Computed values

Formula  Space group  Theory  Remark  Magnetic moment per atom [Bohr magnetons per atom]
SnCo2BaN2  P-1  DFT-r2SCAN  the magnetic order is undecided  0.59
IrSe2  Pa-3  r²SCAN+rVV10  -  0.00
BeCo6Ta6  R-3m  DFT-r2SCAN  -  0.00
Ni5Ba10O17  Immm  DFT-r2SCAN  the magnetic order is undecided  0.15
AgFeO4Se  Pnma  r²SCAN+U+rVV10  -  0.00
NaBiCuTaO6  R3  DFT-HSE06  -  0.00
ZnNi4Fe3  P4/mmm  DFT-r2SCAN  -  1.41
CrGe2O6  P42/mnm  r²SCAN+U  the magnetic order is undecided  0.00
WY2BaTe6  P6_3/m  DFT-r2SCAN  -  0.00
SnSb2Se3S  R3m  r²SCAN+rVV10  -  0.00
CuFe2Ge  P4/mmm  DFT-r2SCAN  the magnetic order is undecided  0.00
Zn4Pd3Co  I4/mmm  DFT-r2SCAN  -  0.00
Sr6Ge  P2_1/c  DFT-r2SCAN  the magnetic order is undecided  0.07
NaFeSe2  R3  r²SCAN+rVV10  -  0.00
ZnAg2Tc  P4/nmm  DFT-r2SCAN  -  0.00
NbVSe6  P21/m  r²SCAN+D4  -  0.00